Cr(acac)3 adsorbed on α-cristobalite SiO2(101) with 4.9 single silanols per nm², coverage 0.61 per nm², intact / r²SCAN+rVV10 / E_def,surf: 0.29 eV / E(adsorbate in adsorbed geometry) − E(relaxed free adsorbate): 0.11 eV / interaction energy of the deformed adsorbate and surface: -1.87 eV / Ec^nl contribution to E_ads: -0.65 eV